CdKP (P-6m2) was studied in HSE06, where its formation enthalpy equals -0.38 eV atom⁻¹.
Within WC, Ag2AlLa (R-3m) is found to have a formation enthalpy of -0.29 eV atom⁻¹.
CsBa2O6I (R3) was studied in r2SCAN, where its formation enthalpy equals -1.82 eV atom⁻¹.
Within PET-OMat-S (machine-learned potential), AlSi (P21/m) is found to have a formation enthalpy of 0.19 eV atom⁻¹.
Mg2N3Ta (C2/c) was studied in LDA+SOC (remark: doubtful: it includes the strain energy of another functional's geometry), where its formation enthalpy equals -1.40 eV atom⁻¹.
Within SCAN, ordered In0.5Ga0.5SbO4 (P-1) (remark: doubtful: it includes the strain energy of another functional's geometry) is found to have a formation enthalpy of -1.78 eV atom⁻¹.
ordered Sn3.5Si2.5C (R3m) was studied in r2SCAN, where its formation enthalpy equals 0.57 eV atom⁻¹.
In the lab, Ba2SiO4 (Pnma) shows a formation enthalpy of -2287.8 kJ/mol (298 K). orthorhombic Ba2SiO4 (Pnma) was studied in r2SCAN, where its formation enthalpy equals -3.26 eV atom⁻¹.
CaKNaSn (F-43m) was studied in r2SCAN+D3(BJ), where its formation enthalpy equals -0.40 eV atom⁻¹.
Within r2SCAN+rVV10, ordered Mg0.2Cd0.2Zn0.6Se (R3m) is found to have a formation enthalpy of -0.91 eV atom⁻¹.
ordered Mg0.125Cd0.5Hg0.375Se (P3m1) was studied in N12, where its formation enthalpy equals -0.46 eV atom⁻¹.
Ti2RhPtSi2 (P-6m2) was studied in LDA, where its formation enthalpy equals -0.93 eV atom⁻¹.